DFT results

PBEsol run on orthorhombic PtNiGeSi in #26, +0.5% biaxial strain in the (001) plane finished: longest distance from Si to its first shell of neighbours = 2.469 Å, strain normal to the (001) plane = -0.483 %
PBEsol run on orthorhombic Zr2SiPb in #31, -3% uniaxial strain along [010] finished: longest distance from Si to its first shell of neighbours = 2.837 Å, mean transverse strain = 0.953 %
PBEsol run on monoclinic SiC (silicon carbide) in #8, -0.8% uniaxial strain along [010] finished: longest distance from Si to its first shell of neighbours = 1.951 Å, mean transverse strain = 0.189 %
PBE run on monoclinic PtNi3Si4 in #4, +1.5% uniaxial strain along [001] finished: longest distance from Si to its first shell of neighbours = 2.843 Å, mean transverse strain = -0.573 %
PBEsol run on orthorhombic ordered Si0.5Ge0.5 in #51, +3% biaxial strain in the (010) plane finished: longest distance from Si to its first shell of neighbours = 2.428 Å, strain normal to the (010) plane = -1.326 %
PBEsol run on monoclinic GeSi2N4 in #6, +1.5% uniaxial strain along [010] finished: longest distance from Si to its first shell of neighbours = 1.775 Å, mean transverse strain = -0.294 %
PBEsol run on open-framework silicon (Si24) in #63, +3% biaxial strain in the (100) plane finished: longest distance from Si to its first shell of neighbours = 2.435 Å, strain normal to the (100) plane = -1.203 %
PBEsol run on orthorhombic Sn2GeSiO8 in #35 finished: longest distance from Si to its first shell of neighbours = 1.864 Å
PBEsol run on monoclinic FeCrSi2 in #4, -1.5% uniaxial strain along [100] finished: longest distance from Si to its first shell of neighbours = 2.825 Å, mean transverse strain = 0.411 %
r2SCAN run on orthorhombic NbZrV2Si4 in #25, at 8 GPa finished: longest distance from Si to its first shell of neighbours = 2.930 Å, change in volume = -4.679 %
PBE run on PtNiSi2 in Pmc21, +3% biaxial strain in the (100) plane finished: longest distance from Si to its first shell of neighbours = 2.772 Å, strain normal to the (100) plane = -3.713 %
PBE run on Mo2RuCoSi2 in Pmmm, -1.2% biaxial strain in the (001) plane finished: longest distance from Si to its first shell of neighbours = 3.073 Å, strain normal to the (001) plane = 1.285 %
PBEsol run on orthorhombic ordered PdGe0.5Si0.5 in #26, -1.5% biaxial strain in the (001) plane finished: longest distance from Si to its first shell of neighbours = 2.864 Å, strain normal to the (001) plane = 1.845 %
r2SCAN run on orthorhombic Pd5IrGeSi2 in #38, +3% biaxial strain in the (010) plane finished: longest distance from Si to its first shell of neighbours = 3.123 Å, strain normal to the (010) plane = -3.311 %
r2SCAN run on FeB-type titanium monosilicide in #62, +0.75% biaxial strain in the (001) plane finished: longest distance from Si to its first shell of neighbours = 2.761 Å, strain normal to the (001) plane = -0.369 %
PBEsol run on PdNi3Si4 in Pm, +1% uniaxial strain along [001] finished: longest distance from Si to its first shell of neighbours = 2.745 Å, mean transverse strain = -0.340 %
PBEsol run on GeSi2O6 in C222 finished: longest distance from Si to its first shell of neighbours = 1.630 Å
PBE run on monoclinic GeSi2 in #12, -1.5% uniaxial strain along [100] finished: longest distance from Si to its first shell of neighbours = 2.428 Å, mean transverse strain = 0.328 %
r2SCAN+D3(BJ) run on orthorhombic SiSe2 in Ibam, +1% biaxial strain in the (100) plane finished: longest distance from Si to its first shell of neighbours = 2.284 Å, strain normal to the (100) plane = -0.648 %
PBEsol run on PdNi3Sn2Si2 in Pm, -1% biaxial strain in the (001) plane finished: longest distance from Si to its first shell of neighbours = 2.478 Å, strain normal to the (001) plane = 1.396 %
LDA run on monoclinic ZrTiGeSi3 in #5, -1% biaxial strain in the (001) plane finished: longest distance from Si to its first shell of neighbours = 3.291 Å, strain normal to the (001) plane = 0.308 %
PBEsol run on monoclinic ordered Ge0.9375Si0.0625 in #6, -3% uniaxial strain along [010] finished: longest distance from Si to its first shell of neighbours = 2.428 Å, mean transverse strain = 0.632 %
PBEsol run on C49 zirconium disilicide finished: longest distance from Si to its first shell of neighbours = 2.952 Å
PBEsol run on monoclinic Si2CGe in #6, at 4.5 GPa finished: longest distance from Si to its first shell of neighbours = 2.357 Å, change in volume = -3.387 %